DFT results

r²SCAN+rVV10 with HSE06 band edges run on tetragonal magnesium zinc selenide (MgZnSe2) (#115), H_i center, alloy with ordered site occupancies, growth conditions best suited to forming the defect, μ_H − μ_H(elemental) = -0.71 eV (remark: a lower state may be missing; not checked against measurements) finished: formation energy at the VBM for charge state +1 = 0.41 eV, formation energy at the VBM for charge state -1 = 3.93 eV, defect formation energy E^f for a mid-gap Fermi level = 1.89 eV
LAK on r²SCAN geometries run on amorphous gallium-zinc oxide (1:1 Ga:Zn), H atom (neighbours Zn at 1.58 Å (which has 3 O), Ga at 1.79 Å (4 O); nearest O at 2.34 and 2.59 Å) at an O vacancy holding one H (charge 0; as H on metal; the missing O was bonded to 1 Ga and 3 Zn; nearest metals Zn at 1.8 Å, Ga at 1.9 Å, Zn at 1.9 Å, Zn at 2.0 Å and Zn at 3.7 Å) (remark: not checked against measurements; a learned potential made the glass; it may ionize in a larger cell; this form is never the stable one in HSE06) finished: ¹H a_iso = 92 MHz, smallest-magnitude principal value of the ¹H hyperfine tensor = 87.0 MHz, principal value of A(¹H) with the second-largest magnitude = 88.0 MHz, principal value of A(¹H) with the largest magnitude = 101 MHz